## interface between crystalline Mo3Be and ZrO2, interfacial oxygen 7 nm⁻²
r2SCAN meta-GGA results
remark: a learned potential made the glass; this method failed its lab check
Φ_m,eff: 4.408 eV

## interface between crystalline MoAlN2 and ZrO2
r2SCAN meta-GGA results
remark: a learned potential made the glass; this method failed its lab check
Φ_m,eff: 3.579 eV

## interface between crystalline Nb3VN4 and ZrO2, interfacial oxygen 2 nm⁻²
r2SCAN meta-GGA results
remark: a learned potential made the glass; this method failed its lab check
Φ_m,eff: 4.276 eV

## interface between crystalline Ag and ZrO2
r2SCAN meta-GGA results
remark: a learned potential made the glass; this method failed its lab check
Φ_m,eff: 4.116 eV

## PbW on amorphous ZrO2
r2SCAN meta-GGA results
remark: a learned potential made the glass; this method failed a lab check: effective work function on HfO₂
Φ_m,eff: 4.209 eV

## interface between crystalline MoW and ZrO2
r2SCAN meta-GGA results
remark: a learned potential made the glass; this method failed its lab check
Φ_m,eff: 3.945 eV

## interface between FeOs and SiO2
r2SCAN meta-GGA results
remark: a learned potential made the glass
Φ_m,eff: 4.589 eV
vacuum work function of the separated metal slab: 4.845 eV
W_sep (unrelaxed): 0.815 J m⁻²

## interface between largely disordered YZr and ZrO2, interfacial oxygen 4.5 nm⁻²
r2SCAN meta-GGA results
remark: a learned potential made the glass; this method failed its lab check
Φ_m,eff: 3.652 eV

## interface between Zr3Hf and SiO2
r2SCAN meta-GGA results
remark: a learned potential made the glass
Φ_m,eff: 3.762 eV
vacuum work function of the separated metal slab: 3.406 eV
W_sep (unrelaxed): 3.387 J m⁻²

## interface between largely disordered Zn and HfSiO4, interfacial oxygen 7 nm⁻²
r2SCAN meta-GGA results
remark: a learned potential made the glass; this method failed its lab check
Φ_m,eff: 4.658 eV

## interface between largely disordered Zr3Cu and ZrO2, interfacial oxygen 4.5 nm⁻²
r2SCAN meta-GGA results
remark: a learned potential made the glass; this method failed its lab check
Φ_m,eff: 3.578 eV

## interface between Ta3Sn and Al2O3
r2SCAN meta-GGA results
remark: a learned potential made the glass; this method failed a lab check: effective work function on HfO₂
Φ_m,eff: 4.324 eV

## interface between NiZr and SiO2
r2SCAN meta-GGA results
remark: a learned potential made the glass
Φ_m,eff: 3.743 eV
vacuum work function of the separated metal slab: 3.367 eV

## interface between crystalline V3TaN4 and Al2O3, interfacial oxygen 2 nm⁻²
r2SCAN meta-GGA results
remark: a learned potential made the glass; this method failed its lab check
Φ_m,eff: 4.511 eV

## interface between crystalline Ti3HfC4 and ZrO2
r2SCAN meta-GGA results
remark: a learned potential made the glass; this method failed its lab check
Φ_m,eff: 4.573 eV

## interface between ReZn and HfO2
r2SCAN meta-GGA results
remark: a learned potential made the glass; this method failed a lab check: effective work function on HfO₂
Φ_m,eff: 3.785 eV

## interface between crystalline Ti3ZrC4 and Al2O3, interfacial oxygen 4.5 nm⁻²
r2SCAN meta-GGA results
remark: a learned potential made the glass; this method failed its lab check
Φ_m,eff: 3.974 eV

## interface between CrCu and HfO2
r2SCAN meta-GGA results
remark: a learned potential made the glass; this method failed a lab check: effective work function on HfO₂
Φ_m,eff: 3.943 eV

## Ni3Be on amorphous HfSiO4
r2SCAN meta-GGA results
remark: a learned potential made the glass; this method failed a lab check: effective work function on HfO₂
Φ_m,eff: 4.488 eV

## interface between crystalline VC and Al2O3
r2SCAN meta-GGA results
remark: a learned potential made the glass; this method failed its lab check
Φ_m,eff: 4.810 eV

## interface between largely disordered MoSr and ZrO2, interfacial oxygen 2 nm⁻²
r2SCAN meta-GGA results
remark: a learned potential made the glass; this method failed its lab check
Φ_m,eff: 3.408 eV

## Cu3Os on amorphous Al2O3
r2SCAN meta-GGA results
remark: a learned potential made the glass; this method failed a lab check: effective work function on HfO₂
Φ_m,eff: 4.101 eV

## interface between crystalline CdPt and HfO2
r2SCAN meta-GGA results
remark: a learned potential made the glass; this method failed its lab check
Φ_m,eff: 4.669 eV

## interface between crystalline Mo3Ag and HfO2, interfacial oxygen 7 nm⁻²
r2SCAN meta-GGA results
remark: a learned potential made the glass; this method failed its lab check
Φ_m,eff: 4.661 eV

## Pt3Ni on amorphous ZrO2
r2SCAN meta-GGA results
remark: a learned potential made the glass; this method failed a lab check: effective work function on HfO₂
Φ_m,eff: 4.971 eV

## Al3Lu on amorphous SiO2
r2SCAN meta-GGA results
remark: a learned potential made the glass
Φ_m,eff: 3.738 eV
vacuum work function of the separated metal slab: 3.469 eV

## crystalline TaTiN2 on amorphous ZrO2 with 4.5 O/nm² between them
r2SCAN meta-GGA results
remark: a learned potential made the glass; this method failed its lab check
Φ_m,eff: 4.459 eV

## interface between largely disordered IrTi and Al2O3, interfacial oxygen 7 nm⁻²
r2SCAN meta-GGA results
remark: a learned potential made the glass; this method failed its lab check
Φ_m,eff: 4.796 eV

## interface between crystalline Os3Pt and HfSiO4, interfacial oxygen 2 nm⁻²
r2SCAN meta-GGA results
remark: a learned potential made the glass; this method failed its lab check
Φ_m,eff: 5.478 eV

## crystalline Mo3Cu on amorphous ZrO2 with 4.5 O/nm² between them
r2SCAN meta-GGA results
remark: a learned potential made the glass; this method failed its lab check
Φ_m,eff: 4.180 eV

## W3Co on amorphous HfO2
r2SCAN meta-GGA results
remark: a learned potential made the glass; this method failed a lab check: effective work function on HfO₂
Φ_m,eff: 3.915 eV

## interface between crystalline CdMo and HfSiO4, interfacial oxygen 4.5 nm⁻²
r2SCAN meta-GGA results
remark: a learned potential made the glass; this method failed its lab check
Φ_m,eff: 4.752 eV